| compound | symmetry | case | functional | remark | result |
|---|---|---|---|---|---|
| orthorhombic Ta4Pd intermetallic | Fmmm | - | r2SCAN+rVV10 | - | mean density of states in a window of roughly ±0.2 eV centred on EF 0.954 states/eV per atom |
| yttrium gold silicide (YAuSi) | - | slab cut parallel to the (001) plane, about 12 Å thick (on the ordered crystal's own axes) | HSE | - | mean density of states in a window of roughly ±0.2 eV centred on EF 0.448 states/eV per atom |
| HfZr4CN4 | Imm2 | (010) surface, 9.1 Å film | GGA-PBEsol | - | mean density of states in a window of roughly ±0.2 eV centred on EF 0.332 states/eV per atom |
| Ru2Co3 intermetallic | - | slab cut parallel to the (100) plane, about 11 Å thick ({211} on the underlying cubic axes) | GGA-PBEsol | doubtful | mean density of states in a window of roughly ±0.2 eV centred on EF 1.441 states/eV per atom; spin polarization P close to the Fermi level -7.90 %; largest on-site spin moment 1.446 Bohr magnetons |
| MoRh5Ga4 | P4/mmm | (110) surface, 8.1 Å film | HSE | - | mean density of states in a window of roughly ±0.2 eV centred on EF 0.354 states/eV per atom |
| monoclinic CuIn3 intermetallic | P2_1/m | (1 1 0) facet, 10.6 Å film | HSE | doubtful | mean density of states in a window of roughly ±0.2 eV centred on EF 0.307 states/eV per atom |
| monoclinic TiTa2Nb6 intermetallic | C2/m | (0 0 1) facet, 5.0 Å film | HSE | - | mean density of states in a window of roughly ±0.2 eV centred on EF 0.904 states/eV per atom |
| BaInP | Pnma | (100) surface, 15.2 Å film | HSE | - | mean density of states in a window of roughly ±0.2 eV centred on EF 0.310 states/eV per atom |
| Hf3Al2 | P42/mnm | (100) surface, 11.2 Å film | HSE | - | mean density of states in a window of roughly ±0.2 eV centred on EF 0.749 states/eV per atom |
| monoclinic C1 Te2 Y4 | C2/m | - | BEEF-vdW | doubtful: the average over energy may be far from the value at the Fermi level itself, and can even change the other way | mean density of states in a window of roughly ±0.2 eV centred on EF 0.652 states/eV per atom |
| tetragonal C1 S3 Y4 | I4/mmm | - | DFT-LDA | - | mean density of states in a window of roughly ±0.2 eV centred on EF 0.303 states/eV per atom |
| EuHg3 | - | (0001) film, about 8 Å thick, with Y for the outermost Eu | PBEsol+SOC | - | mean density of states in a window of roughly ±0.2 eV centred on EF 1.062 states/eV per atom; largest on-site spin moment 6.543 Bohr magnetons; largest absolute orbital contribution to an atom's magnetic moment 0.357 Bohr magnetons |
| tetragonal scandium iron phosphide (ScFe4P2) | P4_2/mnm | (0 0 1) facet, 7.0 Å film | HSE | - | mean density of states in a window of roughly ±0.2 eV centred on EF 0.166 states/eV per atom; spin polarization P close to the Fermi level -47.38 %; largest on-site spin moment 2.987 Bohr magnetons |
| trimanganese dinitride | - | slab cut parallel to the (101) plane, about 11 Å thick, with Fe for the outermost Mn | HSE | - | mean density of states in a window of roughly ±0.2 eV centred on EF 0.215 states/eV per atom; spin polarization P close to the Fermi level 0.34 %; largest on-site spin moment 3.551 Bohr magnetons |
| hexagonal Pt3In intermetallic | P6_3/mmc | - | HSE | - | mean density of states in a window of roughly ±0.2 eV centred on EF 0.658 states/eV per atom |
| tetragonal TaPd intermetallic | P4/mmm | (1 1 0) facet, 3.9 Å film | DFT-LDA | - | mean density of states in a window of roughly ±0.2 eV centred on EF 1.063 states/eV per atom |
| trigonal C2 Hf2 N1 Zr1 | P3m1 | (11-20) facet, 9.8 Å film | r2SCAN+SOC | - | mean density of states in a window of roughly ±0.2 eV centred on EF 0.285 states/eV per atom |
| tetragonal V2CoPd intermetallic | P4/mmm | (1 1 0) facet, 3.7 Å film | GGA-PBEsol | - | mean density of states in a window of roughly ±0.2 eV centred on EF 1.578 states/eV per atom |
| Ta12Cr | R-3m | (10-11) surface, 4.6 Å film | HSE12 | - | mean density of states in a window of roughly ±0.2 eV centred on EF 0.655 states/eV per atom |
| TaAs | P63/mmc | - | r2SCAN+SOC | - | mean density of states in a window of roughly ±0.2 eV centred on EF 0.236 states/eV per atom; average vF 3.240 10⁵ m/s |
| orthorhombic Pd5Sn2 intermetallic | Ibam | (1 1 0) facet, 11.5 Å film | GGA-PBEsol | - | mean density of states in a window of roughly ±0.2 eV centred on EF 0.460 states/eV per atom |
| PdAg3 intermetallic | - | slab cut parallel to the (100) plane, about 12 Å thick ({0001} on the underlying hexagonal axes), with Zn for the outermost Ag | r²SCAN | - | mean density of states in a window of roughly ±0.2 eV centred on EF 0.354 states/eV per atom |
| orthorhombic Sr2Au intermetallic | Pnnm | (0 0 1) facet, 11.2 Å film | r²SCAN | - | mean density of states in a window of roughly ±0.2 eV centred on EF 0.597 states/eV per atom |
| tetragonal Ti3Ru2Pt intermetallic | P4/mmm | (1 1 0) facet, 8.8 Å film | r²SCAN | - | mean density of states in a window of roughly ±0.2 eV centred on EF 0.587 states/eV per atom |
| Hf2AlC MAX phase | P6_3/mmc | - | TM | - | mean density of states in a window of roughly ±0.2 eV centred on EF 0.305 states/eV per atom |
| Hf3Zr2C5 | I4/mmm | (110) surface, 6.9 Å film | HISS | - | mean density of states in a window of roughly ±0.2 eV centred on EF 0.068 states/eV per atom |
| MoPt5Cu4 | P4/mmm | - | vdW-DF-cx | - | mean density of states in a window of roughly ±0.2 eV centred on EF 0.754 states/eV per atom |
| rhombohedral palladium tin antimonide (Pd2Sn4Sb) | R-3m | - | OFR2 | - | mean density of states in a window of roughly ±0.2 eV centred on EF 0.507 states/eV per atom |
| Ru3Co2Ni | P3m1 | (11-20) surface, 3.9 Å film | r²SCAN | - | mean density of states in a window of roughly ±0.2 eV centred on EF 0.957 states/eV per atom; spin polarization P close to the Fermi level -28.16 %; largest on-site spin moment 2.174 Bohr magnetons |
| Pt5In | C2/m | (010) surface, 8.5 Å film | GGA-PBEsol | - | mean density of states in a window of roughly ±0.2 eV centred on EF 1.242 states/eV per atom |
| tetragonal Ba1 Ge1 P1 Rh2 | I4mm | (1 0 0) facet, 4.0 Å film | vdW-DF3-opt1 | doubtful | mean density of states in a window of roughly ±0.2 eV centred on EF 0.638 states/eV per atom |
| Sc5ZrAu4 | P4/mmm | (110) surface, 7.0 Å film | HSE | - | mean density of states in a window of roughly ±0.2 eV centred on EF 0.703 states/eV per atom |